MACE-MPA-0 (machine-learned potential) run on Pt5NiAs (Pmmm), lead substituting for arsenic, 1 in 4 finished: substitutional energy = 1.36 eV
r²SCAN run on InBN2 (I-42d), carbon substituting for nitrogen, 1 in 16 finished: total spin magnetic moment of the cell = 1 Bohr magnetons, largest local magnetic moment (spin contribution) = 0.301 Bohr magnetons